Simulation summary

Ga2MnWO8 [Cmmm] by DFT-PBEsol => transverse speed of sound in a polycrystal 3.751 km/s, elastic Debye temperature 574.5 K
Hf2TaS5Te [Cm], sheet, 2 layers by HSEsol => density of states within about 0.2 eV of the Fermi level 0.271 states/eV per atom